{"formula": "VNa2SiO5", "sg": "P4/nmm, tetragonal", "xc": "GGA-PBEsol", "remark": "the magnetic order is undecided", "total magnetic moment per atom [μB per atom]": 0.11}
{"formula": "barium vanadium antimonide (BaV3Sb5)", "sg": "Cmmm, orthorhombic", "xc": "r²SCAN", "total magnetic moment per atom [μB per atom]": 0.18}
{"formula": "molybdenum oxide (MoO3)", "sg": "Cm, monoclinic", "xc": "r²SCAN+rVV10", "total magnetic moment per atom [μB per atom]": 0.00}
{"formula": "MnRuBr5", "sg": "C2", "xc": "r²SCAN+U+rVV10", "total magnetic moment per atom [μB per atom]": 0.00}
{"formula": "pyrite-type SiP2", "sg": "Pa-3", "xc": "r²SCAN+rVV10", "total magnetic moment per atom [μB per atom]": 0.00}
{"formula": "lithium vanadium oxide (Li2V3O7)", "sg": "R3, rhombohedral", "xc": "r²SCAN+U", "total magnetic moment per atom [μB per atom]": 0.25}
{"formula": "L21 SnCuNi2", "xc": "r²SCAN", "total magnetic moment per atom [μB per atom]": 0.00}
{"formula": "barium hafnium tin oxide (Ba2HfSnO6)", "sg": "Fm-3m, cubic", "xc": "r²SCANh", "total magnetic moment per atom [μB per atom]": 0.00}
{"formula": "HfBi2O4Se", "sg": "P4/nbm, tetragonal", "xc": "r²SCAN+rVV10", "total magnetic moment per atom [μB per atom]": 0.00}
{"formula": "cesium thallium nickel oxide (Cs2TlNiO4)", "sg": "C2/m, monoclinic", "xc": "r²SCAN+U", "total magnetic moment per atom [μB per atom]": 0.00}
{"formula": "sodium platinum phosphide (Na2PtP)", "sg": "P63/mmc, hexagonal", "xc": "r²SCAN", "total magnetic moment per atom [μB per atom]": 0.00}
{"formula": "lithium titanium oxide (Li4TiO4)", "sg": "Cmcm, orthorhombic", "xc": "GGA-PBE", "total magnetic moment per atom [μB per atom]": 0.00}
{"formula": "titanium iron osmium silicide (Ti3Fe2Os2Si)", "sg": "R-3m, rhombohedral", "xc": "r²SCAN", "total magnetic moment per atom [μB per atom]": 0.00}
{"formula": "barium silver phosphide (BaAgP)", "sg": "I41md, tetragonal", "xc": "r²SCAN+rVV10", "total magnetic moment per atom [μB per atom]": 0.00}
{"formula": "TiCuAl intermetallic", "sg": "Cmcm, orthorhombic", "xc": "GGA-PBE", "total magnetic moment per atom [μB per atom]": 0.36}
{"formula": "Sr3PCl3", "sg": "Pm-3m, cubic", "xc": "r²SCAN", "total magnetic moment per atom [μB per atom]": 0.00}